Simulation summary

crystal & symmetry & method & result \\
\hline
cubic Al1 Ir1 S1 & P2₁3 & r²SCAN & average volume per atom 16.8 Å³ per atom \\
Mg2GeAs2 & Cm & HSE & theoretical band gap 0.82 eV \\
Mg3ZnO4 & P4/mmm & r²SCAN & E_form -2.62 eV/atom \\
tetragonal CaSi₂ & - & GGA-PBEsol & logarithmic average phonon frequency ω_log 18.8 meV; λ_L (clean limit) 57 nm; coherence length ξ of the defect-free superconductor 1377 nm; twice the first moment of the Eliashberg function α²F(ω) 257 meV² \\
Sr2SnSe3S & Ama2 & r2SCAN+rVV10 & net spin moment 0.00 μB per atom \\
rhombohedral Be3 Fe2 Zn1 & R-3m & GGA-PBE & net spin moment 0.68 μB per atom \\
Sr3Cu2(CN2)N2 & P-4m2 & r²SCAN & theoretical density 4.61 g/cm3; energy relative to competing phases 49 meV/atom; cohesive energy (E_coh) 4.67 eV/atom \\
rhombohedral K1 Na1 Nb2 O6 & R3 & r2SCAN+rVV10 & E_form -2.79 eV/atom \\